DFT results

[DFT-r2SCAN] cubic Y2Rh6B [#225]: volume = 15.1 Å^3/atom
[DFT-r2SCAN] orthorhombic Au4In3Ga4 [#71]: volume = 20.1 Å^3/atom